Computed values

Formula; System; Theory; Remark; Result
[SbCl3(H2O)] (solvent: water); seesaw, singlet; ωB97M-V/SMD//B3LYP-D4 with no outer waters; -; "HOMO energy -10.047 eV; LUMO energy level (E_LUMO, potentially a diffuse state) 0.063 eV; continuum solvation energy -76.1 kJ mol⁻¹; total dipole moment 9.17 D"
gaseous SH⁻; singlet, anion of: sulfanyl radical; ωB97X-D3(BJ); -; d(S–H) 1.344 Å
bare Ag(111) substrate; ordered monolayer of the carboxylic acid C5H10O2 (R-COOH → RCOO* + ½ H2, R = butyl), 5.56 molecules per nm², 2 per cell; BEEF-vdW on rev-vdW-DF2 geometries; not checked against measurements; "reaction energy per molecule relative to the uncoated surface and gas-phase molecules (negative = favorable) -0.20 eV; bare-surface work function Φ0 4.65 eV"
amorphous InGaZnO4; "O atom (bonded to 3 In; 3.19 Å from the defect) at interstitial H (charge -1; as a hydroxyl; nearest metals Zn at 2.6 Å, Ga at 2.7 Å, In at 2.7 Å, Zn at 2.8 Å and Ga at 2.8 Å)"; DFT (r2SCAN); "not checked against measurements; a learned potential made the glass; metals trap two of the electrons, and in HSE06 such forms are almost never as stable as charge +1; without the cell's charged background, about 0.2 eV higher per unit of positive charge; with the core hole its sign may differ"; "initial-state ΔBE(O 1s) vs. the O mean in the defect-free film 0.03 eV; change in the atom's initial-state O 1s binding energy on introducing the defect -0.11 eV"
Si-doped rutile TiO2 (1 Si replacing Ti in 8 formula units); stress-free, space group C2/m, the ideal rutile cell's axes a ≤ b, single domain at 0 K and fixed strain; DFT-PBEsol; "the same calculation in r2SCAN+rVV10 missed its lab check; undoped rutile TiO2 comes out much too soft"; "effective k value along c over ±1 MV/cm 137; change in c-axis polarization from 0 to 1 MV/cm 12.07 μC/cm²; stored energy density ∫E dP from 0 to 1 MV/cm along c 5.74 J/cm³"
gas-phase dissociation GaMe2(AsH3)⁺ → GaMe2 + AsH3⁺; -; ωB97M-V//ωB97X-D3(BJ); not checked against measurements; E_diss at 0 K 4.63 eV
perovskite phase of CaTiO3; (001) film at +1% biaxial strain, space group P21, pseudocubic axes a ≤ b; DFT (LDA); "not checked against measurements; functionals disagree on how polar it is; the cell is polar, so this may be a frozen ferroelectric's response; its symmetry isn't settled"; ionic polarisation (point-charge model, formal valences) 2.8 μC/cm²
NiCp adsorbed on Al/Ni-terminated NiAl(110) precovered with 1.8 Ni(Cp) per nm²; 1.64 nm² cell; r2SCAN+rVV10//rev-vdW-DF2; the same calculation in rev-vdW-DF2 missed its lab check on clean surfaces; reaction energy of formation from solid nickel, gaseous CH4 and gaseous H2 5.75 eV